Computed values

[r²SCAN+rVV10] Ge0.39Te0.07Se0.54 glass (remark: a learned potential made the glass): electronic dielectric constant = 8.10, static dielectric constant = 13.3
[r²SCAN+rVV10] Ta0.6Si0.4O2.3 glass (remark: a learned potential made the glass): electronic dielectric constant = 3.35, static dielectric constant = 11.5